## rearranged form of amorphous HfO2 with F, then modified (O replaced by 2 F: 2.5 per nm²), recoil ejection of HfF4 from the surface, kick along the outward normal to the group HfF4 as a whole with ligands that it shared with its neighbours, which has 1 Hf-F, 1 Hf-O and 3 F-Hf bonds to the surface and whose Hf lies 1.86 Å below the highest atom, 1.19 nm² cell at 0 K
r2SCAN molecular dynamics results
remark: not checked against measurements; may be off, as the trajectory didn't conserve energy well; a weaker kick sends it skimming sideways, and might free it in the end; a learned potential made the glass; the threshold for a recoil of one of its atoms alone could be quite different
minimum recoil energy for ejection: 8.79 eV
threshold recoil energy normalized to the frozen-atom removal energy: 0.76

## fluorinated anatase TiO2(101), with 5.2 terminal F and 5.2 bridging F per nm², recoil ejection of F from the surface, F recoil perpendicular to and away from the surface, outermost site, 1 F–Ti surface bond, cell area 1.16 nm², 0 K
r2SCAN molecular dynamics results
remark: not checked against measurements
minimum recoil energy for ejection: 6.14 eV
threshold recoil energy normalized to the frozen-atom removal energy: 1.11

## initially bare Mo(100), then modified (added N: 1.3 per nm²), recoil ejection of Mo from the surface, kick along the outward normal to the Mo atom, which has 9 Mo-Mo and 1 Mo-N bonds to the surface and lies 0.60 Å below the highest atom, 0.79 nm² cell at 0 K
r2SCAN molecular dynamics results
remark: this method missed its lab check on differences between elements' cohesive energies; r2SCAN probably overstates the slab's magnetism
minimum recoil energy for ejection: 6.62 eV
threshold recoil energy normalized to the frozen-atom removal energy: 1.02

## initially adsorbate-free Al(111) slab with O added at an areal density of 4.8 nm⁻², recoil ejection of Al from the surface, θ = 0° kick along the outward normal to Al, anchored by 8 Al-Al and 2 Al-O bonds, 0.70 Å below the highest atom, 0.83 nm² cell, 0 K
r2SCAN molecular dynamics results
remark: this method missed its lab check on differences between elements' cohesive energies
minimum recoil energy for ejection: 6.58 eV
threshold recoil energy normalized to the frozen-atom removal energy: 1.06

## TiN(100) after 5.6 per nm² N-to-3 F replacements on the bare surface, recoil ejection of F from the surface, F atom 2.81 Å below the topmost atom, with 3 F-Ti bonds to the surface, recoil along the outward surface normal, 0.71 nm² cell, 0 K
r2SCAN molecular dynamics results
remark: not checked against measurements
minimum recoil energy for ejection: 10.6 eV
threshold recoil energy normalized to the frozen-atom removal energy: 1.58